Calculated properties

| Compound | Symmetry | System | Method | Remark | Result |
|---|---|---|---|---|---|
| yttrium chloride (YCl3) | P63/m, No. 176 | -1.6% [0001] uniaxial strain | r²SCAN | - | strain energy 0.241 meV/atom; uniaxial stress σ (positive in tension) -0.408 GPa |
| zinc blende Si0.5Ge0.5 | - | (110) in-plane biaxial strain of +0.8% | PET-MAD-S 1.6 (machine-learned potential) | - | strain energy 1.329 meV/atom; average in-plane normal stress (+ tensile, − compressive) 1.275 GPa |
| ordered Na0.5Li0.5AlO2 | Pc, No. 7 | (100) in-plane biaxial strain of +1% | MACE-MPA-0 (machine-learned potential) | - | strain energy 0.870 meV/atom; average in-plane normal stress (+ tensile, − compressive) 1.074 GPa |
| Pb2GeS3 | P-3m1 | +2.4% biaxial strain in the (0001) plane, other dimensions held | GGA-PBE | - | strain energy 10.61 meV/atom; average in-plane normal stress (+ tensile, − compressive) 2.767 GPa |
| ordered AlP0.25As0.75 | Amm2, No. 38 | (001) in-plane biaxial strain of -0.8% | GFN1-xTB (tight binding) | - | strain energy 0.754 meV/atom; average in-plane normal stress (+ tensile, − compressive) -0.707 GPa |
| Mg2Pt3O8 | R-3m | +3% biaxial strain in the (10-10) plane | MACE-MPA-0 (machine-learned potential) | - | strain energy 13.65 meV/atom; average in-plane normal stress (+ tensile, − compressive) 5.895 GPa |
| Hf1 O8 Sn3 | C222, No. 21 | (001) in-plane biaxial strain of -0.75% | r²SCAN | - | strain energy 1.042 meV/atom; average in-plane normal stress (+ tensile, − compressive) -1.428 GPa |
| CsW2O6 | Fd-3m | +1% biaxial strain in the (001) plane | MACE-MPA-0 (machine-learned potential) | - | strain energy 1.935 meV/atom; average in-plane normal stress (+ tensile, − compressive) 1.885 GPa |
| gold (Au) | - | (001) in-plane biaxial strain of +4.5% | EAM (force field) | - | strain energy 8.352 meV/atom; average in-plane normal stress (+ tensile, − compressive) 2.360 GPa |
| Al2 As3 In4 Sb3 | P3m1, No. 156 | uniaxial ε_[11-20] = +1.6%, ε_⊥ = 0 | GGA-PBEsol | - | strain energy 1.984 meV/atom; uniaxial stress σ (positive in tension) 1.377 GPa |
| Ga3As2Sb | Imm2 | -2% biaxial strain in the (100) plane | GGA-PBEsol | - | strain energy 8.717 meV/atom; average in-plane normal stress (+ tensile, − compressive) -2.811 GPa |
| Pb4 S1 Se4 Sn1 | I4mm, No. 107 | +0.5% [100] uniaxial strain | rev-vdW-DF2 | - | strain energy 0.112 meV/atom; uniaxial stress σ (positive in tension) 0.242 GPa |
| ordered PbTe0.5S0.5 | R-3m, No. 166 | +1% [11-20] uniaxial strain | MACE-MPA-0 (machine-learned potential) | - | strain energy 0.426 meV/atom; uniaxial stress σ (positive in tension) 0.441 GPa |
| SrTiO3 | P4mm | +0.8% biaxial strain in the (001) plane | HSE | doubtful: it includes the strain energy of another functional's geometry | strain energy 1.072 meV/atom |
| Be1 Mg1 O2 | P3m1, No. 156 | +0.5% [1-100] uniaxial strain | GGA-PBEsol | - | strain energy 0.077 meV/atom; uniaxial stress σ (positive in tension) 0.676 GPa |
| CdZnS2 | P3m1 | +3% biaxial strain in the (0001) plane, other dimensions held | Stillinger-Weber (force field) | - | strain energy 22.86 meV/atom; average in-plane normal stress (+ tensile, − compressive) 5.225 GPa |